DFT results

NbPd3(001)/ZnGa2O4(100) | r2SCAN+rVV10 | interface dipole: -0.40 eV